Computed values

compound & case & theory & remark & result \\
\hline
chlorine-passivated Si$_{0.5}$Ge$_{0.5}$(100)-2×1 surface with a single Cl bonded to every dimer atom & etch step (*Ge)2(*SiCl)GeCl + HCl(g) → (*Ge)(*SiCl)GeCl2 + *GeH (HCl breaking the Ge-Ge back bond), reactant geometry at Ge: r(Ge–Cl) = 2.16, r(Ge–Ge) = 2.44 and 2.45, r(Ge–Si) = 2.47 Å, scissile bond 2.45 Å, A$_{cell}$ = 1.22 nm² & r²SCAN+rVV10 & one random arrangement of the alloy & Ge–Cl distance of the newly created bond at the product geometry 2.16 Å; Ge–H distance of the newly created bond at the product geometry 1.53 Å \\
(2×1)-reconstructed Ge(100) carrying one Cl on every dimer atom & etch step (*Ge)2GeCl2 + HCl(g) → (*Ge)GeCl3 + *GeH (HCl breaking the Ge-Ge back bond; once the site has reacted with 1 Cl2), lateral cell area of 1.28 nm² & r²SCAN+rVV10 & includes the strain of a crowded layer & equilibrium length of the newly formed Ge-Cl bond in the optimized product structure 2.15 Å; equilibrium length of the newly formed Ge-H bond in the optimized product structure 1.53 Å \\
α-cristobalite SiO$_{2}$(101) surface with 4.9 single silanols/nm² & etch step (*O)3GeF + HCl(g) → (*O)2GeClF + *OH (HCl breaking the Ge-O back bond; Ge in place of the reacting Si atom), periodic slab with a lateral area of 1.63 nm² & r²SCAN+rVV10 & - & Ge–Cl distance of the newly created bond at the product geometry 2.11 Å; O–H distance of the newly created bond at the product geometry 0.97 Å \\